Q: What does DFT-r2SCAN give for Ta7W (space group Cmmm) (+2% uniaxial strain along [100], other dimensions held)?
A: The mean NN distance is 2.843 Å, the shortest W–X distance (X in the first shell) is 2.819 Å and the longest W–neighbour distance in the first coordination sphere is 2.819 Å.

Task: estimate the DFT-PBEsol result for Hf2Pr2O5S2 (space group #139) (using the Pr2Ti2O5S2 cell parameters).
Answer: mean NN distance 2.177 Å and average distance from the Hf site to its 5 nearest neighbors 1.970 Å